DFT results

Crystal & Space group & System & Theory & Result \\
\hline
tetragonal Sn4S5 & I4/m, #87 & +1.2% biaxial strain in the (110) plane & r²SCAN+D3(BJ) & volume 24 Å³/atom \\
cubic Li4HF3 & Pm-3m, #221 & +0.75% shear strain between [110] and [001] & DD-r²SCANH & calculated smallest direct gap 11.49 eV \\
tetragonal Ba2ZrSnO6 & P4/mmm, #123 & - & PBEsol & lowest optical phonon at the zone centre (negative if imaginary) 83.36 cm⁻¹; mean electronic relative permittivity 4.796; long-wavelength refractive index (mean over directions) 2.190; birefringence (extraordinary less ordinary index) 0.005 \\
hexagonal TiMoCAs & P63mc, #186 & - & HSE12+SOC & volume 13 Å³/atom \\
Lu3ScIn4 & I4/mmm & - & optPBE-vdW & formation energy -0.4 eV/atom \\
HfPtSn2S8 & C2/m & - & MACE-MPA-0 (machine-learned potential) & volume 23 Å³/atom \\
tetragonal ordered Ta0.5Nb0.5Pd & P4mm, #99 & - & PET-MAD-S 1.6 (machine-learned potential) & bulk modulus 187 GPa \\
trigonal Pb5SnS5Se & P3m1, #156 & +2.4% biaxial strain in the (0001) plane & LDA & volume 26 Å³/atom \\